crystal & symmetry & theory & remark & maximum zone-center phonon frequency (no LO-TO splitting) [cm-1] \\
\hline
Ca3BaSe4 & P4/mmm, #123 & DFT (PBEsol) & without LO-TO splitting & 228 \\
SrLaCo & Cmcm & r2SCAN meta-GGA & without LO-TO splitting & 215 \\